Calculated properties

Formula & Case & Method & Remark & Surface energy (mean of both faces, relative to the crystal and free HF at 0 K) [J/m²] & Energy relative to the bulk monoclinic (P21/c) phase and free HF at 0 K [meV per cation] & Energy of the crystal that it was cut from relative to the bulk monoclinic (P21/c) phase [meV per cation] & Energy change from the bare film (per HF taken up, negative if favorable) [eV] \\
\hline
substrate-free HfO2 film 6 cation layers thick, cut parallel to the (100) plane of the antipolar Pbca crystal & indices for (a, b, c) = (10.0, 5.2, 5.0) Å, 2 HF(ads) per 26 Å² on each side & HSE06 on r2SCAN+rVV10 geometries & not checked against measurements & -0.81 & -164.7 & 57.8 & -2.269 \\